First-principles data

PET-OMAD-S+D3(BJ) (machine-learned potential) gives TiAuIn (F-43m, #216) (+3% biaxial strain in (001), no Poisson relaxation) a strain energy per atom of 29.29 meV atom⁻¹ and a mean in-plane normal stress in the tension-positive convention of 7.152 GPa.
PET-OMat-S+D3(BJ) (machine-learned potential) predicts that YScAl2N4 (C2/m, #12) (+4.5% biaxial strain in (001), no Poisson relaxation) has a strain energy per atom of 58.06 meV atom⁻¹ and a mean in-plane normal stress in the tension-positive convention of 17.52 GPa.
PBEsol predicts that BaMgAsBr (P4/nmm, #129) (biaxially strained by +1% in the (110) plane) has a strain energy per atom of 1.246 meV atom⁻¹ and a mean in-plane normal stress in the tension-positive convention of 0.692 GPa.
PET-MAD-S 1.6 (machine-learned potential) gives AgSn2Te3 (Immm, #71) (ε_[010] = +3%, uniaxial) a strain energy per atom of 5.895 meV atom⁻¹ and a stress along the uniaxial loading direction (positive for tension) of 1.982 GPa.
SevenNet-0+D3(BJ) (machine-learned potential) predicts that dehydroxylated pyrophyllite (Al2Si4O11) (P-1) (+0.75% biaxial strain in the (001) plane) has a strain energy per atom of 1.241 meV atom⁻¹ and a mean in-plane normal stress in the tension-positive convention of 2.052 GPa.
Tersoff (force field) gives α-beryllium oxide (biaxially strained by +1% in the (10-10) plane) a strain energy per atom of 2.349 meV atom⁻¹ and a mean in-plane normal stress in the tension-positive convention of 5.006 GPa.
SOGGA gives ordered Sn0.5Si0.125Ge0.375 (Cm, #8) (ε_[001] = +1%, uniaxial) a strain energy per atom of 0.553 meV atom⁻¹ and a stress along the uniaxial loading direction (positive for tension) of 0.769 GPa.
PBEsol predicts that chalcopyrite zinc silicon nitride (biaxially strained by +2.4% in the (001) plane) has a strain energy per atom of 9.449 meV atom⁻¹ and a mean in-plane normal stress in the tension-positive convention of 6.072 GPa.
LDA predicts that Ti3InN (Pm-3m) (+4.5% uniaxial strain along [001]) (remark: doubtful) has a strain energy per atom of 5.687 meV atom⁻¹.
WC gives rock-salt yttrium nitride (biaxially strained by +1.5% in the (001) plane) a strain energy per atom of 7.451 meV atom⁻¹ and a mean in-plane normal stress in the tension-positive convention of 5.333 GPa.
r²SCAN-L gives ordered Sr0.5Ca0.5O2 (C2, #5) (biaxially strained by +3% in the (001) plane) a strain energy per atom of 9.597 meV atom⁻¹ and a mean in-plane normal stress in the tension-positive convention of 3.988 GPa.
optB88-vdW gives ordered Ga0.5Al0.5As0.5Sb0.5 (R3m, #160) (-3% biaxial strain in (0001), no Poisson relaxation) a strain energy per atom of 20.87 meV atom⁻¹ and a mean in-plane normal stress in the tension-positive convention of -4.378 GPa.
MACE-MPA-0 (machine-learned potential) gives LuWO4 (P2/c) (+0.8% biaxial strain in the (010) plane) a strain energy per atom of 1.204 meV atom⁻¹ and a mean in-plane normal stress in the tension-positive convention of 2.051 GPa.
r2SCAN gives HgGa2S2Se2 (C2, #5) (applied [100]–[010] shear of +1.5%) a strain energy per atom of 0.531 meV atom⁻¹ and a σ_shear of 0.462 GPa.
LDA predicts that In2S3 (indium sulfide) (R-3c, #167) (applied [0001]–[1-100] shear of +3%) has a strain energy per atom of 1.253 meV atom⁻¹ and a σ_shear of 0.622 GPa.
SOGGA predicts that In2GaAsPSb (Cm, #8) (applied [100]–[010] shear of +3.38%) has a strain energy per atom of 2.160 meV atom⁻¹ and a σ_shear of 0.762 GPa.
PET-OMat-S (machine-learned potential) gives CoPdNi2 (R3m, #160) (+2.4% biaxial strain in (0001), no Poisson relaxation) a strain energy per atom of 18.31 meV atom⁻¹ and a mean in-plane normal stress in the tension-positive convention of 9.421 GPa.
r2SCAN predicts that ordered Sn0.125Si0.875 (R3m, #160) (biaxially strained by -3% in the (0001) plane) has a strain energy per atom of 24.00 meV atom⁻¹ and a mean in-plane normal stress in the tension-positive convention of -6.030 GPa.
PBEsol predicts that ordered FrTlI1.5Br0.5 (Pm, #6) (ε_[001] = +2%, uniaxial) has a strain energy per atom of 0.548 meV atom⁻¹ and a stress along the uniaxial loading direction (positive for tension) of 0.187 GPa.
r²SCAN+SOC predicts that Sn2PbSi (P-6m2, #187) (under uniaxial strain of -3% in the [0001] direction, other dimensions fixed) has a strain energy per atom of 8.755 meV atom⁻¹ and a stress along the uniaxial loading direction (positive for tension) of -3.068 GPa.
SevenNet-l3i5 (machine-learned potential) gives NaMnCl3 (R-3) (+3% biaxial strain in the (11-20) plane) a strain energy per atom of 5.436 meV atom⁻¹ and a mean in-plane normal stress in the tension-positive convention of 1.163 GPa.
PET-OMat-S (machine-learned potential) gives TiAl3-type Pd3In (ε_[110] = +2.25%, uniaxial) a strain energy per atom of 2.026 meV atom⁻¹ and a stress along the uniaxial loading direction (positive for tension) of 1.690 GPa.
r²SCAN+SOC gives Li2MgCdBiSb (Pmm2) (+5.4% shear strain between [001] and [100]) a strain energy per atom of 6.435 meV atom⁻¹ and a σ_shear of 1.497 GPa.
r2SCAN predicts that B1 aluminum nitride (ε_[111] = -1.6%, uniaxial) has a strain energy per atom of 4.984 meV atom⁻¹ and a stress along the uniaxial loading direction (positive for tension) of -11.82 GPa.